Calculated properties

crystal; space group; case; theory; remark; calculated bandgap [eV]
AuNaO4Sr2; P4/mmm; -; M06-HF; -; 9.64
Li7Pt; Fm-3m; +3% biaxial strain parallel to (001), zero out-of-plane strain; r²SCAN; -; 0.00
HfS8SnV2; P2/m; ferromagnetic; rev-vdW-DF2; -; 0.00
GaIn2PtZr4; P4/mmm; -; HSE; -; 0.00
O4PtSe; Cmcm; P = 5 GPa; HSE; -; 1.83
MnP2 (manganese diphosphide); P6/mmm; -; r2SCAN+SOC; not the ground state; 0.00
Al8As5PSb2; R3m; -0.5% equibiaxial strain in (11-20); HSE; -; 1.07
HfPtSSe3; Pm; -; GW (G₀W₀@r2SCAN); -; 1.24
Pt2S3Te; Pm; -; HSE06+D3(BJ); doubtful; 0.26
As2In6NPSb2; Cm; -; HSE; -; 0.00
LuNb2Al4; I4/mmm; +3% biaxial strain in the (001) plane, other dimensions held; GGA-PBEsol; -; 0.00
chalcopyrite CuBSe2; I-42d; -0.5% biaxial strain in the (100) plane; HSE; -; 2.38
FeIn4Sc2Sn2; I4/mmm; -; r²SCAN; -; 0.00
CaCu3O4; Cmmm; -1% uniaxial strain along [010]; HSE; doubtful; 2.62
Al3AsInN3; P3m1; -; HSE; -; 0.00
Ca5MgSTe5; Cm; -; vdW-DF-cx; -; 1.80